rhombohedral BaSb2As2O11 [R-3m]
functional: MS0
formation energy: -1.6 eV per atom

orthorhombic Mg5CdS3Se3 [Pmm2]
functional: revTPSS
remark: doubtful: it includes the strain energy of another functional's geometry
formation energy: -1.3 eV per atom

cubic Rh4Sn3Pb5 [P-43m]
functional: HSE06
formation energy: -0.3 eV per atom

trigonal Li2GaO2F [P-3m1]
functional: LAK
formation energy: -2.6 eV per atom

trigonal In2SiGeO6 [P31m]
functional: MACE-MPA-0 (machine-learned potential)
formation energy: -1.8 eV per atom

LuScCF2 [C2/m]
functional: SevenNet-l3i5+D3(BJ) (machine-learned potential)
formation energy: -2.5 eV per atom

tetragonal TaPt6Al [P4/mmm]
functional: HSE06
formation energy: -0.9 eV per atom

orthorhombic W2Se3Te [Imm2]
functional: r2SCAN+rVV10
formation energy: -0.5 eV per atom